Calculated properties

We ran GFN1-xTB (tight binding) on Ga2AlP2As (Pmm2, no. 25) and found that its atomic volume is 22.4 Å3/atom.

We ran DFT-PBEsol on Mg3IrO6 (R-3, no. 148) (biaxial ε_∥ = +2%, (0001) plane) and found that its atomic volume is 11.0 Å3/atom.